compound  space group  theory  volume [Å³/atom]
SrCaSnO4  #26  PBEsol+D3(BJ)  13.5